Compound  Symmetry  Case  Functional  Result
triclinic TiSSe4O12  P-1, triclinic  -  DFT-HSE06  theoretical lowest direct band-gap energy E_dir 2.786 eV
trigonal CoNi4Ru2Al4  P3m1, trigonal  shear strain of +1.5% between the [11-20] and [1-100] directions  DFT-r2SCAN  D(E) averaged from about 0.4 eV below to about 0.4 eV above EF 0.656 states/eV per atom; spin polarization P close to the Fermi level -28.78 %; largest atomic spin magnetic moment 1.164 μ_B